Computed values

With PET-OMAD-S (machine-learned potential), we obtain for neutral Cu on the Ti site in tetragonal ordered Zr0.5Ti0.5PdCuAl in P-4m2 (32-atom simulation cell, with respect to the elemental phases) a defect formation enthalpy ΔHf of 1.34 eV.

With WC, we obtain for LiAgHgSiSe4 in Pc (remark: doubtful) a directionally averaged hole effective mass (harmonic mean) of 0.859 m0.

Calculations on a Ge atom occupying an In lattice site (site 3 of 3) in rhombohedral In7Te10 in R32 (substituted fraction x = 1/14) with PBE0-1/3 yield a total magnetic moment per cell of 1 Bohr magnetons and a maximum local spin moment of 0.172 Bohr magnetons.

Calculations on Br substituting for C in Mo2GaC MAX phase in P63/mmc (1 in 8) with HSE06 hybrid DFT yield a near-Fermi-level density of states (DOS, window half-width ≈ 0.4 eV) of 0.371 states/eV per atom.

With r2SCAN meta-GGA, we obtain for monoclinic ordered ScTa0.5Nb0.5O4 in Cm an enthalpy of formation of -3.43 eV/atom.

Calculations on TlNO2 in P3121 with DFT (PBEsol) yield an enthalpy of formation of -0.45 eV/atom. In experiments on TlNO2 (cubic, Pm-3m), the formation enthalpy is -142 kJ/mol (298 K).

With r²SCAN+SOC, we obtain for the (100) surface of Zr2Rh2Ag in P4/mbm (3.7 Å film) a γ_surf of 1.92 J/m2.

With DFT (PBEsol), we obtain for Ga substituting for Zn in Ti2PdZn in F-43m (1 in 8) a substitutional energy of -0.56 eV.

With optB88-vdW, we obtain for neutral interstitial Sb in tetragonal Sr2YRh4Sb3 in P-4m2 (30-atom supercell) a near-Fermi-level density of states (DOS, window half-width ≈ 0.4 eV) of 0.620 states/eV per atom.

With HSE12s, we obtain for tetragonal Pt9Sn2Sb in P4/mmm a near-Fermi-level density of states (DOS, window half-width ≈ 0.4 eV) of 0.289 states/eV per atom.

With DFT (PBEsol), we obtain for the (100) surface of orthorhombic PdAl3 in Pnma (film 6.7 angstroms in thickness) a γ_surf of 1.29 J/m2.

With MACE-MPA-0 (machine-learned potential), we obtain for monoclinic ordered In0.6Al0.1Ga0.3P0.4As0.6 in Pm an isotropic aggregate VP of 4.448 km/s, a polycrystalline shear wave velocity of 2.329 km/s and a Debye temperature ΘD from the average sound velocity of 261.5 K.

Calculations on the (010) surface of CrIr5 in Cmmm (5.7 Å film) with HSE06 hybrid DFT yield a near-Fermi-level density of states (DOS, window half-width ≈ 0.2 eV) of 0.678 states/eV per atom, a spin polarization near EF of 22.58 % and a maximum local spin moment of 2.789 Bohr magnetons.

Calculations on monoclinic ordered In0.6Ga0.4As0.6P0.2Sb0.2 in Cm with DFT (PBEsol) yield a cell volume per atom of 26.6 Å³ per atom.

With DD-r²SCANH, we obtain for rhombohedral LaAlO3 in R-3c a calculated widest DOS gap near the Fermi level EF of 6.243 eV and a calculated occupied-unoccupied gap of 6.243 eV. In the lab, it shows a band gap of 5.6 eV (perovskite).

Calculations on monoclinic Sc4SiAsS2 in P2/m with r2SCAN meta-GGA yield a lattice constant a of 6.558 Å, a cell length b of 3.775 Å and a lattice parameter c of 6.583 Å.

With r2SCAN meta-GGA, we obtain for Ta substituting for Y in orthorhombic LaYO3 in Pnma (1 in 8) (remark: doubtful) a maximum local spin moment of 0.781 Bohr magnetons.

Calculations on a (100) slab of Sr6MgAg (approximately 9 Å in thickness, {110}-oriented in the parent tetragonal frame, indium in place of the outermost magnesium) with DFT (PBEsol) yield a work function of 2.77 eV.

With r²SCAN+rVV10, we obtain for orthorhombic SrScAgTe3 in Cmcm (remark: doubtful: it includes the strain energy of another functional's geometry) an enthalpy of formation of -1.28 eV/atom.

With DFT (PBEsol), we obtain for a Mg atom occupying a Si lattice site (site 2 of 4) in triclinic SiO2 in P1 (substituted fraction x = 1/8) a lowest photon energy hν with α ≥ 10 μm⁻¹ of 7.472 eV, a spectral reflectance at 589 nm of 1.941 %, a n at 589 nm of 1.188, an Im(ñ) at 589 nm of 0.242, a n at 193 nm of 1.614 and an Im(ñ) at 193 nm of 0.023.

Calculations on the (110) surface of LaYInGa in F-43m (10.5 Å film) with MACE-MPA-0 (machine-learned potential) yield a γ_surf of 0.84 J/m2.

Calculations on orthorhombic Ge8SiC in Imm2 with r2SCAN meta-GGA yield a near-Fermi-level density of states (DOS, window half-width ≈ 0.4 eV) of 0.068 states/eV per atom.

Calculations on an Ag atom occupying a Ta lattice site (site 1 of 2) in 4Hc-TaSe2 in P63mc (substituted fraction x = 1/12) with optB88-vdW (remark: doubtful: it includes the strain energy of another functional's geometry) yield a substitutional energy of 3.43 eV.

Calculations on a Ni atom occupying a Pd lattice site in tetragonal Be12Pd in I4/mmm (substituted fraction x = 1/4) with DFT (PBEsol) yield a substitutional energy of 0.87 eV.